Calculated properties

compound, system, functional, remark, result
clean RuAl(110), "surface Al atom (bonded to 6 Ru and 4 Al, and to C of the adsorbate; level with the adsorbate-free surface's top heavy atom) beside reacted GaMe3 (split into CH3Ga (on Ru), CH3 (on Ru) and CH3 (on Al and Ru)), coverage 1.00 per nm²", r²SCAN ΔSCF on r²SCAN+rVV10 geometries, "its lab check passed, but had no case like this; other products may be lower", Al 2p3/2 chemical shift referenced to the substrate's own Al 2p3/2 line 0.57 eV; initial-state contribution to the Al 2p3/2 core-level shift relative to the substrate peak 0.67 eV; final-state contribution to the Al 2p3/2 core-level shift relative to the substrate peak -0.10 eV
bare alpha-Al2O3 (0001), "surface Al atom (bonded to 3 O, and to Ru of the adsorbate; 0.5 Å above the adsorbate-free surface's top heavy atom) beside intact adsorbed RuCp2, coverage 0.73 per nm²", HSE06 ΔSCF on r²SCAN+rVV10 geometries, "its lab check passed, but had no case like this", Al 2p3/2 chemical shift referenced to the substrate's own Al 2p3/2 line -0.33 eV